Relaxed structures from a DFT study of Zn on Al's site next to Zr on Al's site in AlN (P63mc)

They can include metastable forms and reference structures, such as a clean host or a free molecule. Learned potentials proposed many of the starting structures, and made any amorphous part.

A periodic cell (Al148N150ZnZr, charge +1, net moment 1 μB), relaxed in r2SCAN:
300
Lattice="15.5355 0 0 -7.7677 13.4541 0 0 0 14.9367" pbc="T T T"
Al 0 1.794 0.001
Al 3.105 1.794 0.002
Al 6.213 1.787 0.004
Al 9.321 1.786 0.003
Al 12.43 1.792 0.002
Al -1.551 4.483 0.001
Al 1.552 4.484 0.002
Al 4.654 4.481 0.006
Al 7.767 4.478 0.014
Al 10.88 4.475 0.004
Al -3.096 7.181 0.001
Al 0.001 7.177 0.001
Al 3.1 7.178 0.004
Al 6.208 7.179 0.014
Al 9.32 7.175 0.007
Al -4.65 9.874 0.001
Al -1.55 9.869 0.001
Al 1.552 9.868 0.002
Al 4.653 9.871 0.003
Al 7.761 9.877 0.004
Al -6.215 12.561 0.001
Al -3.106 12.558 0.001
Al 0 12.555 0.002
Al 3.106 12.557 0.001
Al 6.212 12.56 0.002
N 0 1.794 1.901
N 3.106 1.794 1.901
N 6.214 1.789 1.901
N 9.321 1.789 1.9
N 12.429 1.794 1.901
N -1.552 4.484 1.9
N 1.552 4.484 1.901
N 4.655 4.482 1.902
N 7.768 4.49 1.925
N 10.88 4.483 1.9
N -3.103 7.178 1.898
N 0 7.177 1.899
N 3.103 7.178 1.901
N 6.218 7.174 1.925
N 9.319 7.175 1.919
N -4.657 9.869 1.898
N -1.553 9.867 1.9
N 1.552 9.867 1.901
N 4.656 9.869 1.9
N 7.768 9.872 1.9
N -6.214 12.559 1.9
N -3.106 12.557 1.899
N 0 12.556 1.901
N 3.106 12.557 1.899
N 6.214 12.559 1.901
Al 1.552 0.899 2.49
Al 4.657 0.895 2.488
Al 7.767 0.893 2.489
Al 10.877 0.894 2.488
Al 13.983 0.898 2.49
Al 0 3.587 2.49
Al 3.101 3.585 2.492
Al 6.202 3.579 2.482
Al 9.332 3.578 2.48
Al 12.435 3.584 2.49
Al -1.548 6.277 2.486
Al 1.549 6.278 2.488
Al 4.647 6.274 2.482
Al 7.769 6.28 2.515
Al 10.887 6.275 2.48
Al -3.103 8.972 2.486
Al 0 8.97 2.489
Al 3.103 8.972 2.489
Al 6.21 8.984 2.48
Al 9.324 8.983 2.48
Al -4.66 11.667 2.486
Al -1.553 11.661 2.489
Al 1.553 11.66 2.489
Al 4.659 11.665 2.488
Al 7.768 11.669 2.49
N 1.552 0.898 4.39
N 4.656 0.895 4.386
N 7.768 0.895 4.39
N 10.879 0.894 4.386
N 13.983 0.898 4.389
N 0 3.587 4.39
N 3.104 3.586 4.393
N 6.2 3.576 4.379
N 9.336 3.575 4.378
N 12.432 3.586 4.391
N -1.548 6.276 4.385
N 1.548 6.276 4.386
N 4.643 6.273 4.379
N 10.894 6.273 4.378
N -3.106 8.971 4.388
N 0 8.97 4.388
N 3.105 8.971 4.39
N 6.21 8.989 4.378
N 9.326 8.99 4.378
N -4.66 11.667 4.385
N -1.554 11.661 4.388
N 1.553 11.661 4.389
N 4.66 11.666 4.386
N 7.768 11.665 4.391
N 7.771 6.281 4.472
Al 7.768 4.428 4.928
Al 6.165 7.205 4.928
Al 9.375 7.207 4.933
Al 0 1.794 4.979
Al 3.105 1.792 4.979
Al 6.208 1.779 4.974
Al 9.327 1.778 4.974
Al 12.43 1.791 4.978
Al -1.55 4.484 4.979
Al 1.55 4.484 4.979
Al 4.653 4.481 4.974
Al 10.882 4.48 4.97
Al -3.089 7.178 4.972
Al 0.001 7.177 4.977
Al 3.09 7.179 4.974
Al -4.65 9.882 4.972
Al -1.549 9.869 4.979
Al 1.55 9.869 4.978
Al 4.649 9.88 4.974
Al 7.767 9.876 4.97
Al -6.213 12.561 4.979
Al -3.106 12.558 4.977
Al 0 12.554 4.978
Al 3.106 12.557 4.977
Al 6.212 12.561 4.978
N 7.767 4.324 6.832
N 6.074 7.256 6.832
N 9.471 7.263 6.84
N -0.001 1.794 6.879
N 3.106 1.793 6.88
N 6.203 1.761 6.874
N 9.332 1.76 6.875
N 12.428 1.791 6.878
N -1.553 4.485 6.881
N 1.552 4.485 6.88
N 4.665 4.488 6.883
N 10.87 4.483 6.877
N -3.065 7.185 6.872
N 0.002 7.179 6.875
N 3.072 7.183 6.874
N -4.632 9.899 6.872
N -1.547 9.871 6.878
N 1.548 9.87 6.878
N 4.636 9.894 6.875
N 7.763 9.863 6.877
N -6.214 12.558 6.881
N -3.103 12.558 6.875
N 0 12.551 6.878
N 3.104 12.556 6.877
N 6.212 12.559 6.878
Zr 7.77 6.28 7.421
Al 1.551 0.899 7.471
Al 4.651 0.884 7.472
Al 7.767 0.881 7.469
Al 10.885 0.882 7.472
Al 13.984 0.898 7.469
Al 6.177 3.523 7.479
Al 9.357 3.523 7.476
Al 0 3.585 7.471
Al 3.098 3.583 7.471
Al 12.437 3.58 7.472
Al -1.532 6.277 7.475
Al 1.537 6.277 7.472
Al 4.585 6.28 7.479
Al 10.958 6.275 7.476
Al -3.092 8.978 7.47
Al 0.001 8.971 7.469
Al 3.093 8.977 7.469
Al 6.175 9.033 7.476
Al 9.36 9.044 7.476
Al -4.651 11.68 7.475
Al -1.552 11.661 7.469
Al 1.552 11.66 7.469
Al 4.652 11.677 7.472
Al 7.765 11.673 7.472
N 1.552 0.9 9.369
N 4.658 0.896 9.371
N 7.767 0.895 9.37
N 10.876 0.893 9.371
N 13.982 0.898 9.368
N 0.001 3.586 9.369
N 3.106 3.588 9.37
N 6.203 3.568 9.373
N 9.319 3.581 9.372
N 12.436 3.571 9.37
N 10.973 6.22 9.357
N -1.533 6.277 9.372
N 1.551 6.277 9.371
N 4.638 6.28 9.373
N -3.105 8.971 9.372
N 0.001 8.97 9.37
N 3.104 8.971 9.37
N 6.207 8.972 9.372
N 9.319 9.084 9.357
N -4.652 11.679 9.372
N -1.553 11.662 9.37
N 1.553 11.661 9.369
N 4.658 11.664 9.371
N 7.756 11.676 9.37
N 7.673 6.224 9.457
Zn 9.363 7.2 9.936
Al -0.001 1.794 9.959
Al 3.104 1.793 9.961
Al 6.208 1.777 9.968
Al 9.323 1.78 9.966
Al 12.432 1.786 9.962
Al 7.756 4.431 10.004
Al -1.551 4.482 9.959
Al 1.551 4.484 9.961
Al 4.654 4.481 9.967
Al 10.888 4.466 9.966
Al -3.082 7.177 9.965
Al 0.006 7.178 9.964
Al 3.089 7.18 9.968
Al 6.161 7.193 10.004
Al -4.648 9.889 9.965
Al -1.55 9.869 9.959
Al 1.55 9.869 9.96
Al 4.649 9.875 9.966
Al 7.757 9.888 9.966
Al -6.215 12.561 9.959
Al -3.102 12.562 9.964
Al 0.001 12.554 9.96
Al 3.104 12.556 9.963
Al 6.208 12.565 9.962
N -0.001 1.794 11.859
N 3.107 1.794 11.86
N 6.213 1.79 11.865
N 9.321 1.792 11.864
N 12.428 1.79 11.861
N -1.554 4.484 11.859
N 1.553 4.485 11.86
N 4.661 4.486 11.867
N 7.763 4.466 11.887
N 10.876 4.476 11.868
N -3.098 7.176 11.866
N 0.003 7.178 11.862
N 3.103 7.177 11.865
N 6.196 7.182 11.887
N -4.656 9.875 11.866
N -1.552 9.868 11.859
N 1.553 9.868 11.859
N 4.658 9.868 11.864
N 7.76 9.872 11.868
N -6.215 12.558 11.859
N -3.104 12.559 11.862
N 0 12.557 11.859
N 3.105 12.557 11.861
N 6.21 12.56 11.861
N 9.326 7.179 12.014
Al 1.552 0.899 12.449
Al 0 3.586 12.449
Al 0.001 8.971 12.45
Al -1.552 11.661 12.45
Al 4.657 0.896 12.453
Al 7.767 0.892 12.453
Al 10.876 0.894 12.451
Al 13.982 0.898 12.451
Al 3.103 3.586 12.451
Al 6.203 3.575 12.467
Al 9.325 3.578 12.466
Al 12.436 3.579 12.45
Al -1.543 6.276 12.45
Al 1.55 6.277 12.453
Al 4.644 6.276 12.467
Al 7.731 6.258 12.455
Al 10.914 6.257 12.459
Al -3.102 8.973 12.45
Al 3.102 8.972 12.453
Al 6.207 8.979 12.466
Al 9.322 9.015 12.459
Al -4.658 11.671 12.45
Al 1.552 11.66 12.45
Al 4.658 11.664 12.451
Al 7.764 11.672 12.45
N 1.553 0.898 14.348
N 10.875 0.897 14.349
N 13.982 0.898 14.349
N 0 3.587 14.348
N 3.105 3.587 14.349
N 12.431 3.586 14.349
N -1.551 6.277 14.349
N -3.105 8.971 14.349
N 0 8.97 14.349
N -4.661 11.663 14.349
N -1.553 11.661 14.349
N 1.553 11.66 14.349
N 4.66 11.662 14.349
N 7.767 11.664 14.349
N 4.659 0.898 14.35
N 7.767 0.896 14.35
N 6.212 3.587 14.364
N 9.321 3.586 14.363
N 1.553 6.277 14.35
N 4.658 6.278 14.364
N 7.765 6.277 14.363
N 10.877 6.278 14.363
N 3.105 8.97 14.35
N 6.212 8.971 14.363
N 9.321 8.972 14.364

A periodic cell (Al148N150ZnZr), relaxed in r2SCAN:
300
Lattice="15.5355 0 0 -7.7677 13.4541 0 0 0 14.9367" pbc="T T T"
Al -0.001 1.794 0
Al 3.104 1.793 0.001
Al 6.211 1.788 0.004
Al 9.32 1.79 0.002
Al 12.429 1.793 0
Al 1.55 4.484 0.001
Al 4.654 4.482 0.006
Al 7.764 4.483 0.017
Al 10.88 4.48 0.005
Al -3.102 7.177 0
Al 3.1 7.178 0.004
Al 6.21 7.174 0.017
Al -4.658 9.872 0
Al 1.55 9.867 0.001
Al 4.656 9.869 0.002
Al 7.766 9.875 0.005
Al -0.002 12.555 0.001
Al 3.105 12.557 0
Al 6.213 12.559 0
N -0.001 1.795 1.901
N 3.105 1.794 1.902
N 6.213 1.789 1.902
N 9.321 1.787 1.9
N 12.429 1.792 1.9
N -1.552 4.484 1.898
N 1.552 4.484 1.902
N 4.654 4.482 1.903
N 7.766 4.485 1.927
N 10.88 4.478 1.902
N -3.098 7.18 1.898
N 0.001 7.178 1.897
N 3.101 7.179 1.902
N 6.212 7.176 1.927
N 9.319 7.175 1.911
N -4.653 9.873 1.898
N -1.55 9.869 1.897
N 1.552 9.868 1.901
N 4.653 9.871 1.9
N 7.763 9.876 1.902
N -6.215 12.56 1.898
N -3.106 12.559 1.897
N 0 12.556 1.901
N 3.105 12.557 1.899
N 6.212 12.56 1.9
Al 1.552 0.898 2.49
Al 4.657 0.895 2.488
Al 7.767 0.894 2.489
Al 10.877 0.895 2.487
Al 13.982 0.898 2.489
Al -0.001 3.587 2.49
Al 3.101 3.585 2.492
Al 6.204 3.58 2.483
Al 9.33 3.578 2.48
Al 12.434 3.585 2.489
Al -1.549 6.278 2.484
Al 1.549 6.278 2.488
Al 4.648 6.275 2.483
Al 7.771 6.281 2.504
Al 10.886 6.276 2.468
Al -3.103 8.973 2.483
Al -0.001 8.97 2.488
Al 3.103 8.972 2.489
Al 6.21 8.984 2.48
Al 9.324 8.982 2.468
Al -4.66 11.666 2.484
Al -1.554 11.661 2.488
Al 1.552 11.661 2.489
Al 4.659 11.664 2.487
Al 7.767 11.668 2.489
N 1.552 0.899 4.39
N 4.656 0.896 4.387
N 7.767 0.896 4.39
N 10.879 0.894 4.386
N 13.983 0.898 4.389
N 0 3.587 4.39
N 3.104 3.587 4.394
N 6.199 3.576 4.38
N 9.334 3.574 4.375
N 12.435 3.585 4.388
N -1.544 6.275 4.381
N 1.55 6.276 4.387
N 4.642 6.273 4.38
N 10.898 6.273 4.365
N -3.102 8.973 4.38
N 0.001 8.97 4.388
N 3.105 8.971 4.39
N 6.208 8.99 4.375
N 9.327 8.994 4.365
N -4.66 11.672 4.381
N -1.554 11.662 4.388
N 1.553 11.661 4.389
N 4.659 11.667 4.386
N 7.767 11.669 4.388
N 7.772 6.282 4.459
Al 7.769 4.434 4.927
Al 6.17 7.204 4.927
Al 9.378 7.209 4.923
Al -0.001 1.794 4.98
Al 3.105 1.792 4.98
Al 6.208 1.781 4.977
Al 9.327 1.781 4.976
Al 12.43 1.793 4.979
Al -1.551 4.486 4.979
Al 1.55 4.485 4.98
Al 4.655 4.482 4.977
Al 10.882 4.482 4.965
Al -3.088 7.18 4.966
Al 0 7.177 4.977
Al 3.092 7.178 4.977
Al -4.648 9.882 4.966
Al -1.551 9.869 4.978
Al 1.55 9.868 4.98
Al 4.652 9.879 4.976
Al 7.768 9.875 4.965
Al -6.213 12.56 4.979
Al -3.107 12.558 4.977
Al -0.001 12.555 4.98
Al 3.106 12.558 4.978
Al 6.213 12.561 4.979
N 7.769 4.327 6.828
N 6.077 7.256 6.828
N 9.484 7.27 6.815
N -0.001 1.794 6.88
N 3.106 1.794 6.882
N 6.203 1.763 6.876
N 9.332 1.761 6.876
N 12.428 1.792 6.879
N -1.553 4.486 6.88
N 1.552 4.485 6.882
N 4.665 4.488 6.885
N 10.87 4.481 6.864
N -3.058 7.188 6.857
N 0.004 7.18 6.876
N 3.074 7.183 6.876
N -4.626 9.904 6.857
N -1.545 9.872 6.876
N 1.549 9.87 6.879
N 4.636 9.894 6.876
N 7.762 9.866 6.864
N -6.214 12.559 6.88
N -3.102 12.56 6.876
N 0 12.553 6.879
N 3.104 12.556 6.878
N 6.212 12.56 6.878
Zr 7.787 6.291 7.426
Al 1.55 0.897 7.472
Al 4.652 0.885 7.475
Al 7.767 0.884 7.471
Al 10.884 0.884 7.473
Al 13.983 0.898 7.471
Al 6.183 3.529 7.482
Al 9.358 3.53 7.475
Al -0.002 3.586 7.472
Al 3.1 3.584 7.474
Al 12.432 3.585 7.473
Al -1.536 6.281 7.475
Al 1.537 6.278 7.475
Al 4.593 6.282 7.482
Al 10.962 6.281 7.474
Al -3.096 8.977 7.465
Al -0.001 8.971 7.47
Al 3.095 8.977 7.471
Al 6.181 9.031 7.475
Al 9.366 9.045 7.474
Al -4.651 11.675 7.475
Al -1.553 11.66 7.47
Al 1.552 11.66 7.47
Al 4.654 11.676 7.473
Al 7.766 11.666 7.473
N 10.973 6.221 9.325
N 9.32 9.085 9.325
N 1.551 0.899 9.37
N 4.657 0.895 9.373
N 7.767 0.894 9.372
N 10.874 0.893 9.373
N 13.98 0.897 9.37
N -0.001 3.586 9.37
N 3.104 3.587 9.372
N 6.201 3.565 9.375
N 9.317 3.582 9.37
N 12.433 3.571 9.37
N 7.651 6.212 9.432
N -1.535 6.279 9.372
N 1.549 6.278 9.373
N 4.633 6.28 9.376
N -3.106 8.971 9.366
N 0 8.971 9.37
N 3.103 8.971 9.372
N 6.207 8.97 9.37
N -4.652 11.677 9.372
N -1.553 11.661 9.37
N 1.553 11.661 9.37
N 4.656 11.663 9.373
N 7.754 11.674 9.37
Al -0.003 1.793 9.96
Al 3.103 1.791 9.962
Al 6.208 1.778 9.97
Al 9.322 1.787 9.967
Al 12.43 1.79 9.963
Al 7.755 4.443 10.006
Al -1.557 4.485 9.957
Al 1.549 4.484 9.962
Al 4.655 4.482 9.968
Al 10.883 4.489 9.962
Al -3.104 7.17 9.959
Al 0 7.178 9.965
Al 3.089 7.179 9.97
Al 6.17 7.187 10.006
Zn 9.361 7.199 10.011
Al -4.665 9.873 9.959
Al -1.558 9.865 9.959
Al 1.549 9.869 9.961
Al 4.655 9.872 9.967
Al 7.775 9.873 9.962
Al -6.216 12.555 9.957
Al -3.106 12.557 9.965
Al -0.001 12.554 9.961
Al 3.104 12.556 9.964
Al 6.21 12.562 9.963
N -0.002 1.794 11.86
N 3.105 1.794 11.861
N 6.211 1.79 11.868
N 9.32 1.793 11.865
N 12.427 1.791 11.862
N -1.555 4.484 11.859
N 1.551 4.484 11.861
N 4.659 4.485 11.868
N 7.761 4.47 11.89
N 10.872 4.481 11.867
N -3.108 7.174 11.864
N -0.001 7.177 11.863
N 3.101 7.176 11.868
N 6.197 7.179 11.89
N -4.664 9.868 11.864
N -1.556 9.866 11.859
N 1.551 9.867 11.861
N 4.658 9.867 11.865
N 7.763 9.867 11.867
N -6.217 12.558 11.859
N -3.107 12.558 11.863
N -0.001 12.556 11.861
N 3.104 12.557 11.862
N 6.21 12.559 11.862
N 9.316 7.174 12.013
Al 1.55 0.896 12.448
Al 13.981 0.897 12.45
Al -0.003 3.587 12.448
Al 12.426 3.587 12.448
Al -1.557 6.279 12.447
Al -3.113 8.967 12.446
Al -0.004 8.97 12.449
Al -4.663 11.659 12.447
Al -1.556 11.658 12.449
Al 7.766 11.66 12.448
Al 4.656 0.894 12.453
Al 7.766 0.894 12.453
Al 10.875 0.896 12.451
Al 3.102 3.586 12.451
Al 6.208 3.581 12.467
Al 9.324 3.587 12.464
Al 1.548 6.277 12.452
Al 4.651 6.278 12.467
Al 7.766 6.278 12.469
Al 10.87 6.279 12.468
Al 3.103 8.971 12.453
Al 6.214 8.974 12.464
Al 9.319 8.967 12.468
Al 1.551 11.66 12.45
Al 4.659 11.662 12.451
N 1.552 0.898 14.348
N 10.874 0.896 14.35
N 13.981 0.898 14.349
N -0.001 3.587 14.348
N 12.43 3.584 14.348
N -1.55 6.277 14.348
N -3.107 8.971 14.348
N -0.001 8.97 14.348
N -4.661 11.665 14.348
N -1.554 11.661 14.348
N 1.552 11.66 14.349
N 4.659 11.662 14.35
N 7.765 11.665 14.348
N 4.657 0.897 14.351
N 7.766 0.895 14.351
N 3.103 3.587 14.35
N 6.209 3.584 14.366
N 9.319 3.586 14.365
N 1.551 6.277 14.351
N 4.654 6.278 14.366
N 7.75 6.269 14.38
N 10.887 6.271 14.377
N 3.104 8.97 14.351
N 6.211 8.97 14.365
N 9.319 8.985 14.377
Al -1.554 4.484 14.935
Al -0.001 7.176 14.935
Al 9.318 7.175 14.922
Al -1.555 9.867 14.935
Al -6.216 12.559 14.935
Al -3.108 12.557 14.935

A periodic cell (Al148N150ZnZr, charge -1, net moment 1 μB), relaxed in r2SCAN:
300
Lattice="15.5355 0 0 -7.7677 13.4541 0 0 0 14.9367" pbc="T T T"
Al -0.001 1.794 0.002
Al 3.105 1.796 0.002
Al 6.208 1.805 0
Al -1.552 4.488 0.001
Al 1.554 4.483 0.002
Al 4.659 4.484 0.001
Al 7.762 4.488 0.001
Al -3.11 7.172 -0.001
Al -0.012 7.158 0
Al 3.114 7.166 0
Al 6.214 7.17 0.001
Al 9.318 7.174 -0.001
Al -4.666 9.866 -0.001
Al -6.212 12.558 0.001
Al -3.129 12.556 0
N 1.537 9.603 1.831
N -0.237 12.676 1.831
N 0.007 1.799 1.902
N 3.102 1.798 1.902
N 6.184 1.836 1.898
N 9.316 1.791 1.909
N 12.463 1.846 1.902
N -1.549 4.487 1.902
N 1.554 4.478 1.902
N 4.658 4.484 1.901
N 7.764 4.489 1.905
N 10.872 4.488 1.903
N -0.026 7.125 1.898
N 3.128 7.13 1.898
N -3.113 7.173 1.902
N 6.216 7.17 1.905
N 9.319 7.175 1.901
N -4.666 9.864 1.902
N -1.556 9.865 1.899
N 4.655 9.864 1.909
N 7.769 9.864 1.903
N -6.21 12.56 1.902
N -3.165 12.561 1.898
N 6.276 12.562 1.902
N 3.347 12.696 1.992
Zr 1.623 11.701 2.194
Al 1.554 0.898 2.489
Al 4.654 0.9 2.486
Al 7.725 0.936 2.497
Al 13.987 0.901 2.486
Al 10.921 0.978 2.519
Al 0 3.588 2.489
Al 3.107 3.588 2.49
Al 6.206 3.603 2.495
Al 9.317 3.59 2.49
Al 12.438 3.61 2.495
Al -1.567 6.264 2.496
Al 1.552 6.272 2.486
Al 4.669 6.264 2.495
Al 7.769 6.28 2.492
Al 10.87 6.279 2.49
Al -0.027 8.905 2.496
Al 3.118 8.914 2.497
Al -3.112 8.967 2.488
Al 6.213 8.965 2.49
Al 9.318 8.965 2.49
Al -4.68 11.657 2.496
Al -1.624 11.67 2.496
Al 4.753 11.66 2.519
Al 7.791 11.658 2.495
N 1.555 0.897 4.392
N 4.659 0.898 4.391
N 7.761 0.91 4.396
N 10.885 0.93 4.419
N 13.986 0.9 4.394
N 0.001 3.59 4.392
N 3.108 3.589 4.392
N 6.212 3.593 4.397
N 9.32 3.594 4.393
N 12.432 3.6 4.397
N -1.557 6.279 4.397
N 1.553 6.278 4.391
N 4.664 6.275 4.397
N 7.769 6.28 4.393
N 10.873 6.281 4.391
N -3.108 8.969 4.39
N -0.005 8.963 4.395
N 3.114 8.958 4.396
N 6.218 8.966 4.393
N 9.322 8.968 4.391
N -4.662 11.658 4.397
N -1.561 11.66 4.395
N 4.694 11.653 4.419
N 7.78 11.658 4.397
N 1.561 11.665 4.461
Al 0.003 1.796 4.978
Al 3.107 1.795 4.979
Al 6.211 1.797 4.984
Al 9.32 1.797 4.987
Al 12.438 1.806 4.993
Al -1.551 4.488 4.985
Al 1.554 4.485 4.979
Al 4.66 4.485 4.985
Al 7.767 4.487 4.982
Al 10.874 4.487 4.981
Al -3.109 7.177 4.981
Al 0 7.175 4.984
Al 3.108 7.172 4.984
Al 6.215 7.175 4.982
Al 9.321 7.176 4.981
Al -4.661 9.865 4.981
Al -1.551 9.868 4.981
Al 1.561 9.875 4.972
Al 4.663 9.864 4.987
Al 7.769 9.866 4.981
Al -6.21 12.559 4.985
Al -3.108 12.559 4.984
Al 0.011 12.56 4.972
Al 3.117 12.563 4.968
Al 6.229 12.561 4.993
N 0.004 1.797 6.878
N 3.107 1.795 6.879
N 6.211 1.797 6.883
N 9.319 1.797 6.888
N 12.436 1.801 6.89
N -1.551 4.487 6.883
N 1.554 4.484 6.879
N 4.66 4.485 6.883
N 7.767 4.487 6.881
N 10.875 4.487 6.88
N -3.109 7.176 6.88
N -0.001 7.174 6.883
N 3.108 7.172 6.883
N 6.215 7.175 6.881
N 9.321 7.176 6.881
N -4.662 9.865 6.88
N -1.554 9.867 6.883
N 1.553 9.857 6.884
N 4.661 9.863 6.888
N 7.769 9.866 6.88
N -6.212 12.559 6.883
N -3.109 12.558 6.883
N -0.009 12.563 6.884
N 3.119 12.565 6.881
N 6.224 12.561 6.89
Al 1.557 11.663 7.447
Al 1.554 0.899 7.47
Al 4.659 0.898 7.469
Al 7.765 0.895 7.471
Al 10.878 0.896 7.469
Al 13.987 0.9 7.472
Al 0.001 3.588 7.47
Al 3.106 3.588 7.47
Al 6.214 3.589 7.47
Al 9.321 3.59 7.47
Al 12.429 3.592 7.472
Al -1.554 6.28 7.47
Al 1.554 6.278 7.469
Al 4.661 6.279 7.47
Al 7.768 6.279 7.471
Al 10.874 6.279 7.471
Al -3.107 8.97 7.469
Al 0.003 8.971 7.471
Al 3.104 8.969 7.471
Al 6.215 8.969 7.47
Al 9.321 8.969 7.471
Al -4.66 11.66 7.47
Al -1.551 11.663 7.471
Al 4.661 11.664 7.469
Al 7.771 11.659 7.472
N 1.554 0.898 9.368
N 4.658 0.899 9.366
N 7.764 0.896 9.37
N 10.876 0.896 9.369
N 13.987 0.9 9.364
N 0.001 3.588 9.368
N 3.106 3.588 9.369
N 6.214 3.59 9.368
N 9.321 3.593 9.365
N 12.427 3.592 9.367
N -1.556 6.279 9.367
N 1.553 6.276 9.366
N 4.662 6.278 9.368
N 7.768 6.279 9.369
N 10.873 6.279 9.37
N -3.111 8.968 9.366
N 0 8.969 9.372
N 3.104 8.968 9.37
N 6.218 8.967 9.365
N 9.32 8.969 9.37
N -4.662 11.659 9.367
N -1.554 11.661 9.372
N 1.554 11.661 9.359
N 4.66 11.662 9.369
N 7.771 11.658 9.367
Al 0 1.794 9.961
Al 3.106 1.794 9.96
Al 6.213 1.794 9.955
Al 9.321 1.796 9.951
Al 12.431 1.794 9.953
Al -1.554 4.485 9.958
Al 1.553 4.485 9.96
Al 4.66 4.485 9.958
Al 7.768 4.485 9.959
Al 10.874 4.484 9.961
Al -3.109 7.175 9.958
Al 0 7.174 9.954
Al 3.106 7.175 9.955
Al 6.214 7.177 9.959
Al 9.32 7.175 9.961
Al -4.662 9.866 9.958
Al -1.556 9.865 9.953
Al 1.554 9.875 9.964
Al 4.662 9.866 9.951
Al 7.766 9.866 9.961
Al -6.215 12.558 9.958
Al -3.109 12.559 9.954
Al 0.007 12.554 9.964
Al 3.101 12.554 9.972
Al 6.215 12.56 9.953
N 9.315 1.803 11.837
N 12.438 1.799 11.841
N -0.002 7.167 11.848
N -1.562 9.862 11.846
N 4.665 9.857 11.837
N -3.116 12.561 11.848
N 6.223 12.564 11.841
N 0.002 1.796 11.859
N 3.105 1.795 11.858
N 6.207 1.797 11.851
N -1.552 4.484 11.854
N 1.553 4.484 11.858
N 4.658 4.484 11.855
N 7.766 4.486 11.856
N 10.873 4.485 11.859
N -3.11 7.174 11.857
N 3.106 7.168 11.851
N 6.214 7.174 11.856
N 9.32 7.175 11.859
N -4.664 9.865 11.857
N 1.551 9.869 11.869
N 7.766 9.866 11.859
N -6.214 12.559 11.854
N 0 12.554 11.869
N 3.098 12.553 11.878
Al 1.552 0.897 12.449
Al 4.659 0.897 12.447
Al 7.769 0.907 12.433
Al 10.875 0.913 12.449
Al 13.979 0.896 12.447
Al -0.001 3.588 12.449
Al 3.106 3.588 12.448
Al 6.213 3.589 12.445
Al 12.429 3.585 12.449
Al -1.556 6.276 12.445
Al 1.552 6.278 12.447
Al 4.661 6.278 12.445
Al 7.766 6.278 12.45
Al -3.111 8.968 12.448
Al -0.01 8.961 12.434
Al 3.116 8.967 12.433
Al -4.665 11.66 12.445
Al -1.566 11.656 12.434
Al 4.674 11.653 12.449
Al 7.766 11.663 12.449
Al 9.319 3.585 12.453
Al 10.873 6.276 12.45
Al 6.211 8.97 12.453
Al 9.318 8.97 12.45
Al 1.548 11.658 12.518
N 1.555 0.899 14.348
N 4.656 0.899 14.348
N 7.758 0.926 14.322
N 13.986 0.9 14.348
N 10.878 1.038 14.298
N 0.002 3.589 14.348
N 3.106 3.588 14.347
N 6.209 3.596 14.342
N 12.439 3.611 14.344
N -1.562 6.273 14.341
N 1.552 6.275 14.348
N 4.664 6.271 14.342
N 7.766 6.278 14.348
N 10.871 6.28 14.349
N -0.036 8.931 14.319
N 3.127 8.947 14.322
N -3.117 8.964 14.348
N 9.32 8.966 14.349
N -1.606 11.649 14.319
N 4.784 11.594 14.298
N -4.671 11.657 14.341
N 7.793 11.659 14.344
N 9.308 3.606 14.352
N 6.223 8.95 14.352
N 1.439 11.595 14.436
Al 9.325 1.798 14.933
Al 12.429 1.812 14.934
Al 10.874 4.482 14.934
Al 1.543 9.777 14.899
Al -1.558 9.864 14.926
Al 4.665 9.868 14.933
Al 7.764 9.868 14.934
Al 6.229 12.549 14.934
Al -0.083 12.593 14.899
Zn 3.176 12.597 14.893
